Calculated properties

Hf3S5Se in R3 by PET-OMat-S+D3(BJ) (machine-learned potential) => formation enthalpy -1.65 eV/atom
AlInAsSb in Pmn2$_{1}$, no. 31 by DFT-LDA => formation enthalpy -0.21 eV/atom
GaAlH$_{6}$ in Imma, no. 74 by AM05 => formation enthalpy 0.10 eV/atom
Ga$_{5}$N$_{2}$PSb$_{2}$ in Cm, no. 8 by DFT (PBE) => formation enthalpy -0.04 eV/atom